Computed values

PtBi2 (space group I4/mmm), (100) surface, 8.5 Å film / LDA (VWN) / calculated band gap: 0.00 eV; vs experiment: bulk PtBi2 (phase not stated): band gap = 0 eV (a metal, no gap)